Calculated properties

crystal, symmetry, case, method, result
Hf2CuSi2, C2/m, (112) surface plane, r²SCAN, surface energy 1.92 J/m2
NiIrO4, Cmmm, -, r²SCANh, volume 10.2 Å³/atom